[DFT-PBEsol] Ti2TaW3(11-20) surface (space group P3m1, #156), 9.0 Å slab: work function Φ = 4.71 eV
[DFT-r2SCAN] NaSi2N3 (space group Cm, #8), neutral N monovacancy (3-fold site), cell size N_atoms = 36: M_tot per cell = 1 μB, largest local magnetic moment (spin contribution) = 0.168 μB
[DFT (LDA)] ZrTi2N3 (space group C2/m), (100) surface, 6.5 Å film (remark: doubtful: it includes the strain energy of another functional's geometry): E_surf = 1.61 J/m^2
[DFT-PBEsol] Sr4Li4Al3Sn (space group P3m1): volumetric mass density = 2.902 g/cm3, mean nearest-neighbour distance = 3.061 Å, a = 5.059 Å, lattice parameter c = 14.92 Å, average bond length from Sn to its 3 closest atoms = 2.926 Å, average bond length from Al to its 3 closest atoms = 2.906 Å